Calculated properties

Calculations on TiTe2Se (P21/m) with TM (remark: doubtful: it includes the strain energy of another functional's geometry) yield an E_form of -0.71 eV per atom.
Calculations on Ba5Sb2OTe (P4/mmm) with DFT (LDA) yield an E_form of -1.67 eV per atom.